strontium metaborate [Pccn]; DFT (r2SCAN) (remark: without LO-TO splitting); highest phonon wavenumber at q = 0 (without LO–TO splitting): 1429 cm^-1
FMgO₂Y [R3m]; DFT (r2SCAN); compression modulus: 136 GPa
N₄Nb₃ [Pm3̄m]; DFT (r2SCAN); difference in reflectivity between polarization directions at a wavelength of 633 nm: 0 points
(0 4 1) Al₃Pd₅ surface [Pbam]; DFT (r2SCAN); WF: 4.85 eV
HfIn₃Li₃Ni₄PbTiZr₂ [Cm], temperature: 300; Boltzmann equation in PET-OMat, on a structure that the potential relaxed and DFT didn't; off-diagonal share of the lattice thermal conductivity at 300 K in an MLIP-based BTE calculation: 3.60 %; 4ph share of the total scattering rate of heat-carrying phonons at 300 K (phonon BTE with an ML potential): 4.1 %; MLIP-BTE mean free path Λ_50 at 50% thermal conductivity accumulation at 300 K: 48.0 nm; lattice thermal conductivity along the a axis at 300 K from the Boltzmann transport equation with a machine learning interatomic potential: 3.77 W/m-K; MLIP-based phonon thermal conductivity in the b direction at 300 K from Boltzmann transport theory: 3.85 W/m-K; phonon thermal conductivity along the c axis at 300 K from the BTE with an ML potential: 4.00 W/m-K
Ca₂H₂Te [I4/mmm]; DFT (r2SCAN); magnetic moment per atom: 0.00 μB/atom
MgN₂Zr [P3m1]; hybrid DFT (HSE06); computed band-gap energy: 3.33 eV
NiP₄Si₅ [I4̄]; DFT (r2SCAN); E_form: -0.23 eV/atom
Al₄P₄SZn [Imm2], temperature: 300, grain: 20; Boltzmann equation in PET-MAD, on a structure that the potential relaxed and DFT didn't; average lattice thermal conductivity at 300 K from the Boltzmann transport equation with a machine-learned potential: 16.05 W/m-K; κ_L along the highest-κ_L direction (BTE, MLIP, 300 K): 20.27 W/m-K; smallest principal value of the MLIP-based BTE lattice thermal conductivity tensor at 300 K: 8.69 W/m-K; lattice thermal conductivity anisotropy ratio κ_max/κ_min at 300 K (BTE, machine-learned potential): 2.33; average lattice thermal conductivity without isotope scattering at 300 K from the Boltzmann transport equation with a machine-learned interatomic potential: 16.33 W/m-K; average phonon linewidth-to-frequency ratio at 300 K from the Boltzmann transport equation with a machine-learned interatomic potential: 0.80 %
FeAlTiO5 [Cmc21]; Boltzmann equation in r2SCAN+U; wave-like tunneling fraction of the lattice thermal conductivity at 300 K from the Boltzmann transport equation with r2SCAN+U: 6.44 %; r2SCAN+U BTE mode-averaged phonon linewidth normalized by frequency at 300 K: 2.60 %
Sc4Se3S2 [C2/m], (101) surface; r2SCAN+rVV10; specific surface energy: 0.71 J m⁻²
Na3SrNiBi5 [P21/m]; r2SCAN+rVV10; E_form: -0.42 eV/atom